Computed values

hydroxylated anatase TiO₂(001) surface (4.7 terminal OH/nm²), C atom (bonded to 2 O and C) of intact adsorbed EtCOOH, coverage 0.78 per nm² / HSE06 ΔSCF on r2SCAN+rVV10 geometries (remark: not checked against measurements; the real surface's full reconstruction is left out; less sure, as electrons probably drifted into a level that the hole pulls down) / C 1s core-level shift relative to C bonded to 2 O and C in gas-phase EtCOOH -0.18 eV
amorphous HfO₂ with a surface OH density of 6.7 nm⁻², C atom (in a molecule with no bond to the surface; bonded to 3 H and C; one of 2 alike) of intact adsorbed 3-hexyne, coverage 0.84 per nm² / HSE06 ΔSCF on r2SCAN+rVV10 geometries (remark: not checked against measurements; one small patch, and a learned potential made the glass) / core-level C 1s binding-energy shift (relative to C bonded to 3 H and C in gaseous hexyne) -1.11 eV
nitrogen-containing SiO₂ on the ±(0001) surfaces of 4H-SiC, C atom (bonded to 4 Si at 1.78 to 1.87 Å; 2.7 Å from the defect's centre; 1.6 Å into the 4H-SiC from the interface at the Si face (0001) of 4H-SiC) at interstitial H (charge +1; 1.1 Å into the amorphous SiO2 from the interface at the Si face (0001) of 4H-SiC) in a stack / HSE06 ΔSCF (remark: atoms' shifts narrowly missed their lab check; one small model of the interface) / change in the same atom's C 1s binding energy on introducing the defect 1.62 eV
surface-hydroxylated (0001) α-Al₂O₃ (areal density of bridging OH = 15.3 nm⁻²), C atom (in a molecule with no bond to the surface; bonded to H, 2 C and Ru; C-C 1.43 to 1.52 Å, C-Ru 2.16 Å; one of 4 alike) of intact adsorbed (benzene)(1,3-cyclohexadiene)ruthenium, coverage 0.73 per nm² / r2SCAN ΔSCF on r2SCAN+rVV10 geometries (remark: not checked against measurements) / core-level C 1s binding-energy shift (relative to C bonded to H, 2 C and Ru in gaseous Ru(C6H6)(chd), a mean over 4 such atoms) -1.11 eV / initial-state part of the C 1s shift (relative to C bonded to H, 2 C and Ru in gaseous Ru(C6H6)(chd), a mean over 4 such atoms) -0.37 eV / final-state (screening) part of the C 1s shift (relative to C bonded to H, 2 C and Ru in gaseous Ru(C6H6)(chd), a mean over 4 such atoms) -0.74 eV
clean MgO(100) surface, C atom (bonded to 3 H and Si; one of 3 alike) of intact adsorbed SiMe3(NMe2), coverage 0.71 per nm² / r2SCAN ΔSCF on r2SCAN+rVV10 geometries (remark: not checked against measurements) / C 1s core-electron binding energy (CEBE) relative to that of C with 3 H and one Si as bonded neighbours in the free Me3SiNMe2 molecule -0.45 eV
h-boron nitride (P6₃/mmc), C atom occupying a N lattice site neighboring a C atom occupying a B lattice site, at the measured lattice, charge 0, atom: C with 1 C at 1.37 Å and 2 B at 1.50 Å, part of the defect / PBEsol ΔSCF on r2SCAN geometries (remark: such values missed their lab check) / C 1s core-level shift with respect to C_N in the -1 charge state 2.74 eV
Si(100)-(2×1) with one OH and one H coadsorbed on each dimer in a non-alternating arrangement along the row, C atom (in C10H10Ni; bonded to H and 2 C, and to Si of the surface; one of 2 alike) of reacted NiCp2 (inserted into a surface Si-Si bond), coverage 0.85 per nm² / PBEsol ΔSCF on r2SCAN+rVV10 geometries (remark: not checked against measurements; the surface is metastable, as it has a lower form; other products may be lower) / ΔE_B(C 1s) relative to C bound to 4 H in CH₄(g) -2.06 eV
monoclinic ZrO₂(1̄11) hydroxylated to 4.5 bridged OH groups/nm², C atom (bonded to 3 H and C; C-C 1.53 Å; one of 2 alike) of intact adsorbed GaEt3, coverage 0.75 per nm² / PBEsol ΔSCF on r2SCAN+rVV10 geometries (remark: not checked against measurements; a bond of the surface opens) / C 1s core-level shift with respect to C bound to 3 H and one C in gas-phase triethylgallium -1.30 eV
α-cristobalite SiO₂(101) surface with 4.9 single silanol groups per nm², C atom (in C12H15HfS; bonded to 3 C and Hf; one of 2 alike) of the adsorbed product of the step O-Hf(MeCp)2(OMe)* + H2S → O-Hf(MeCp)2(SH)* + MeOH (earlier: Hf(MeCp)2Me(OMe) binds at O-H and loses Me as CH4), coverage 0.61 per nm² / PBEsol ΔSCF on r2SCAN+rVV10 geometries (remark: not checked against measurements; the product may have lower forms) / core-level C 1s binding-energy shift (relative to C bonded to 3 C and Hf in gaseous Hf(MeCp)2Me(OMe)) 0.26 eV
Si0.5Ge0.5(100)-(2×1), with one Cl on each dimer atom, C atom (in C2H5Zn; bonded to 3 H and C) of reacted ZnEt2 (split into C2H5ClZn (with Cl from the slab, on Cl) and C2H5 (on Ge)), coverage 0.82 per nm² / PBEsol ΔSCF on r2SCAN+rVV10 geometries (remark: not checked against measurements; one random arrangement of the alloy; other products may be lower) / C 1s CLS referenced to C bonded to 3 H and C in the free ZnEt2 molecule -0.49 eV
GaN(101̄0) surface with every topmost Ga capped by one NH₂ and every topmost N by one H, C atom (in CO; bonded to O, and to N and Ga of the surface) of reacted CO (turned into CH2NO (with NH2 from the slab, on Ga)), coverage 1.01 per nm² / r2SCAN ΔSCF on r2SCAN+rVV10 geometries (remark: not checked against measurements; other products may be lower; less sure, as electrons probably drifted into a level that the hole pulls down) / C 1s XPS chemical shift referenced to the C atom bonded to O in the free CO molecule -5.32 eV / C 1s core-level shift minus its initial-state part, relative to C bonded to O in gas-phase CO -4.34 eV
bare W(110), C atom (bonded to 3 H and C; one of 3 alike) of intact adsorbed GaEt3, coverage 0.88 per nm² / r2SCAN ΔSCF on r2SCAN+rVV10 geometries (remark: not checked against measurements; at best metastable, as a reacted form is lower) / C 1s CLS (reference: C bonded to 3 H and C in gas-phase Et3Ga, work function φ of the adsorbate-free surface added) -0.88 eV / initial-state part of the C 1s shift (relative to C bonded to 3 H and C in gaseous GaEt3, after adding the adsorbate-free surface's work function) 1.27 eV / final-state (screening) part of the C 1s shift (relative to C bonded to 3 H and C in gaseous GaEt3, after adding the adsorbate-free surface's work function) -2.15 eV
H/Ge(100)-(2×1) (1 ML, one H per dimer atom), C atom (in C9H24HfN3; bonded to 3 H and N; one of 3 alike) of the adsorbed product of the step Ge-H* + Hf(NEtMe)4 → Ge-Hf(NEtMe)3* + HNEtMe, coverage 0.78 per nm² / r2SCAN ΔSCF on r2SCAN+rVV10 geometries (remark: not checked against measurements; the product may have lower forms) / core-level C 1s binding-energy shift relative to C bonded to 3 H and N in gaseous Hf(NEtMe)4, a mean over 4 such atoms -0.63 eV / ΔBE_initial(C 1s) vs. C bonded to 3 H and N in gas-phase Hf(NEtMe)4, 4-atom mean 0.99 eV / C 1s CLS final-state contribution (ref. C bonded to 3 H and N, gaseous Hf(NEtMe)4, mean over 4 such atoms) -1.62 eV
clean (0001) surface of β-Si₃N₄, C atom (bonded to 3 H and C; one of 4 alike) of intact adsorbed Hf(NEtMe)4, coverage 0.67 per nm² / PBEsol ΔSCF on r2SCAN+rVV10 geometries (remark: not checked against measurements; the surface is metastable, as it has a lower form; partly dissociated, with a bond stretched by over 18%) / ΔBE(C 1s) vs. C bonded to 3 H and 1 C in Hf(NEtMe)4(g) 0.33 eV
bare Cu(111) surface, C atom (in C2H6In; bonded to 3 H and In; one of 2 alike) of the adsorbed product of the step InMe3 → InMe2* + Me*, coverage 1.14 per nm² / PBEsol ΔSCF on r2SCAN+rVV10 geometries (remark: not checked against measurements; the product may have lower forms) / work-function-corrected C 1s BE shift (adsorbate-free surface Φ added) relative to C coordinated to 3 H and one In in trimethylindium (TMI) vapor -1.40 eV
bare Pt(111) surface, C atom (in C11H10Co2O5; bonded to O and Co; C-O 1.14 Å, C-Co 1.75 Å) of the adsorbed product of the step CCTBA → CO* + C11H10Co2O5* (CCTBA dissociates at its Co-C bond), coverage 0.94 per nm² / RPBE ΔSCF on r2SCAN+rVV10 geometries (remark: not checked against measurements; the program warned about the relaxation's electronic state; the product may have lower forms) / core-level C 1s binding-energy shift (relative to C bonded to O and Co in gaseous CCTBA, a mean over 6 such atoms, after adding the adsorbate-free surface's work function) -1.77 eV
clean C54 TiSi₂(001) surface, C atom (bonded to 3 H and C; one of 4 alike) of intact adsorbed Hf(NEtMe)4, coverage 0.64 per nm² / r2SCAN ΔSCF on r2SCAN+rVV10 geometries (remark: not checked against measurements; the thin slab distorts; the surface is metastable, as it has a lower form; the hole is probably overscreened in this small cell) / core-level C 1s binding-energy shift (relative to C bonded to 3 H and C in gaseous Hf(NEtMe)4, after adding the adsorbate-free surface's work function) -0.79 eV / final-state (screening) part of the C 1s shift (relative to C bonded to 3 H and C in gaseous Hf(NEtMe)4, after adding the adsorbate-free surface's work function) -1.61 eV
bare Ir(111), C atom (in C8H20N2Si; bonded to N and 3 C; C-N 1.51 Å, C-C 1.52 to 1.53 Å) of reacted SiH2(NHtBu)2 (split into C8H20N2Si (on Ir) and 2 × H (on Ir)), coverage 0.63 per nm² / r2SCAN ΔSCF on r2SCAN+rVV10 geometries (remark: not checked against measurements; other products may be lower) / core-level C 1s binding-energy shift (relative to C bonded to N and 3 C in gaseous SiH2(NHtBu)2, after adding the adsorbate-free surface's work function) -0.12 eV / initial-state part of the C 1s shift (relative to C bonded to N and 3 C in gaseous SiH2(NHtBu)2, after adding the adsorbate-free surface's work function) 1.80 eV / final-state (screening) part of the C 1s shift (relative to C bonded to N and 3 C in gaseous SiH2(NHtBu)2, after adding the adsorbate-free surface's work function) -1.92 eV
clean AlN(101̄0) surface, C atom (bonded to 3 H and C; one of 2 alike) of intact adsorbed iPrOH, coverage 1.08 per nm² / r2SCAN ΔSCF on r2SCAN+rVV10 geometries (remark: not checked against measurements; at best metastable, as a reacted form is lower) / carbon 1s binding-energy shift relative to gas-phase (CH3)2CHOH C bonded to 3 H and C, averaged over 2 such atoms -0.07 eV / initial-state part of the C 1s shift (relative to C bonded to 3 H and C in gaseous iPrOH, a mean over 2 such atoms) 1.23 eV / final-state (screening) part of the C 1s shift (relative to C bonded to 3 H and C in gaseous iPrOH, a mean over 2 such atoms) -1.30 eV
hydroxyl-covered wurtzite-type ZnO(0001) bearing 5.6 bridge-bonded OH groups per square nanometer, C atom (in C4H12InN2; bonded to 3 H and N; C-N 1.46 Å; one of 2 alike) of the adsorbed product of the step O-H* + In(NMe2)3 → O-In(NMe2)2* + HNMe2, coverage 0.92 per nm² / PBEsol ΔSCF on r2SCAN+rVV10 geometries (remark: not checked against measurements; the slab has an unscreened polarization field; the product may have lower forms) / core-level C 1s binding-energy shift (relative to C bonded to 3 H and N in gaseous In(NMe2)3) -2.15 eV
hydroxylated hexagonal La₂O₃(0001) (10.0 OH/nm²), C atom (in C2H6In; bonded to 3 H and In; one of 2 alike) of the adsorbed product of the step O-H* + InMe3 → O-InMe2* + CH4, coverage 0.83 per nm² / PBEsol ΔSCF on r2SCAN+rVV10 geometries (remark: not checked against measurements; one of several forms of this termination; the surface is metastable, as it has a lower form; the product may have lower forms; a little less sure, as it converged slowly) / C 1s binding energy shift with respect to C bound to 3 H and one In in gaseous trimethylindium -1.42 eV
bare Rh(111), C atom (in C2H6N; bonded to 3 H and N; one of 2 alike) of the adsorbed product of the step SiMe3(NMe2) → SiMe3* + NMe2*, coverage 1.01 per nm² / r2SCAN ΔSCF on r2SCAN+rVV10 geometries (remark: not checked against measurements; the product may have lower forms) / core-level C 1s binding-energy shift (relative to C bonded to 3 H and N in gaseous SiMe3(NMe2), after adding the adsorbate-free surface's work function) -0.98 eV / C 1s BE shift (initial-state only, adsorbate-free surface WF added, vs. C bound to 3 H and N in TMSDMA gas) 1.70 eV / C 1s XPS shift, final-state part (ref. C bonded to 3 H and 1 N in SiMe3(NMe2) gas, Φ of adsorbate-free surface added) -2.68 eV
bare Ru(0001) surface, C atom (bonded to 3 H and C; one of 6 alike) of intact adsorbed SiH2(NHtBu)2, coverage 0.63 per nm² / r2SCAN ΔSCF on r2SCAN+rVV10 geometries (remark: not checked against measurements; at best metastable, as a reacted form is lower) / core-level C 1s binding-energy shift (relative to C bonded to 3 H and C in gaseous SiH2(NHtBu)2, after adding the adsorbate-free surface's work function) -0.38 eV / initial-state part of the C 1s shift (relative to C bonded to 3 H and C in gaseous SiH2(NHtBu)2, after adding the adsorbate-free surface's work function) 1.09 eV / final-state (screening) part of the C 1s shift (relative to C bonded to 3 H and C in gaseous SiH2(NHtBu)2, after adding the adsorbate-free surface's work function) -1.47 eV
ordered Hf₀.₅Zr₀.₅O₂ (Pc), Ti atom occupying a Hf lattice site neighboring a C atom occupying an O lattice site, polar orthorhombic phase, Hf and Zr in alternate (001) planes, charge +2, on the O site with 2 Hf at 2.04 to 2.13 Å and 1 Zr at 2.17 Å, atom: C with 2 O at 1.46 to 1.48 Å, 1 Ti at 1.98 Å and 1 Hf at 2.32 Å, part of the defect / r2SCAN ΔSCF (remark: such values missed their lab check) / C 1s core-level shift with respect to C_O in the -2 charge state 5.58 eV / initial-state term of ΔE_B(C 1s) (reference: C on the O site, defect charge -2) 5.04 eV / core-hole screening contribution to the C 1s binding-energy shift with respect to substitutional C_O with charge -2 0.54 eV
clean NiAl(110) surface, C atom (bonded to H and 2 C, and to Ni of the surface; one of 4 alike) of intact adsorbed CpH, coverage 1.08 per nm² / PBEsol ΔSCF on r2SCAN+rVV10 geometries (remark: not checked against measurements) / core-level C 1s binding-energy shift (relative to C bonded to H and 2 C in gaseous CpH, a mean over 4 such atoms, after adding the adsorbate-free surface's work function) -1.12 eV
Mo(110), with half a layer of O in threefold hollows (2×1), C atom (in C5H7O2; bonded to O and 2 C; one of 2 alike) of reacted acetylacetone (enol) (split into C5H7O2 (on Mo) and H (on Mo)), coverage 0.89 per nm² / RPBE ΔSCF on r2SCAN+rVV10 geometries (remark: not checked against measurements; other products may be lower) / core-level C 1s binding-energy shift (relative to C bonded to O and 2 C in gaseous Hacac, C-O 1.25 Å, C-C 1.43 to 1.50 Å, after adding the adsorbate-free surface's work function) -2.46 eV
amorphous InGaZnO4 with 6.9 OH per nm², C atom (in C8H20N2OTa; bonded to 3 H and C; one of 5 alike) of the adsorbed product of the step O-Ta(NtBu)(NEt2)2* + H2O → O-Ta(NtBu)(NEt2)(OH)* + HNEt2 (earlier: Ta(NtBu)(NEt2)3 binds at O-H and loses NEt2 as HNEt2), coverage 0.86 per nm² / PBEsol ΔSCF on r2SCAN+rVV10 geometries (remark: not checked against measurements; one small patch, and a learned potential made the glass; the surface is metastable, as it has a lower form; the product may have lower forms) / core-level C 1s binding-energy shift (relative to C bonded to 3 H and C in gaseous Ta(NtBu)(NEt2)3, C-C 1.53 Å) -0.68 eV
4H-SiC(0001) surface whose top silicon atoms each carry one chemisorbed OH, C atom (in C8H26N4Zr; bonded to 3 H and N; one of 8 alike) of reacted Zr(NMe2)4 (turned into C8H26N4Zr (with H2 from the slab, on O)), coverage 1.02 per nm² / r2SCAN ΔSCF on r2SCAN+rVV10 geometries (remark: not checked against measurements; an idealized termination; other products may be lower) / C 1s BE shift relative to the average over 8 C atoms with 3 H and one N neighbor in free Zr(NMe2)4 molecules -0.55 eV / initial-state part of the C 1s shift (relative to C bonded to 3 H and N in gaseous Zr(NMe2)4, a mean over 8 such atoms) 0.48 eV / core-hole screening (final-state) term of the C 1s binding energy shift w.r.t. C with 3 H and one N neighbors in gas-phase TDMAZ, a mean over 8 such atoms -1.03 eV
bare CoSi2(111), ending in a Si-Co-Si trilayer, C atom (in C4CoO4; bonded to O and Co, and to Co and Si of the surface) of reacted Co2(CO)8 (split into 2 × C4CoO4 (on Co and Si)), coverage 0.91 per nm² / PBEsol ΔSCF on r2SCAN+rVV10 geometries (remark: not checked against measurements; other products may be lower) / core-level C 1s binding-energy shift (relative to C bonded to O and Co in gaseous Co2(CO)8, a mean over 6 such atoms, after adding the adsorbate-free surface's work function) -2.94 eV
bare Al(111) surface, C atom (bonded to 3 H and Si; one of 2 alike) of intact adsorbed SiMe2(NMe2)2, coverage 0.91 per nm² / r2SCAN ΔSCF on r2SCAN+rVV10 geometries (remark: not checked against measurements; the hole is probably overscreened in this small cell) / work-function-corrected C 1s BE shift (adsorbate-free surface Φ added) relative to C bonded to 3 H and Si in gas-phase Me2Si(NMe2)2 -0.45 eV / final-state (screening) part of the C 1s shift (relative to C bonded to 3 H and Si in gaseous SiMe2(NMe2)2, after adding the adsorbate-free surface's work function) -1.80 eV
bare Ta(110) surface, C atom (bonded to H and 2 C, and to 2 Ta of the surface) of intact adsorbed acetylacetone (enol), coverage 0.81 per nm² / PBEsol ΔSCF on r2SCAN+rVV10 geometries (remark: not checked against measurements) / core-level C 1s binding-energy shift (relative to C bonded to H and 2 C in gaseous Hacac, after adding the adsorbate-free surface's work function) -0.95 eV